crystal, functional, remark, high-frequency relative permittivity (ε∞), static dielectric constant ε0
amorphous Al77Hf17Sr6 oxide, r2SCAN+rVV10, a learned potential made the glass, 3.13, 11.5
GeSbTe glass (atomic ratio Ge:Sb:Te = 23:23:54), r2SCAN+rVV10, a learned potential made the glass, 20.4, 40.7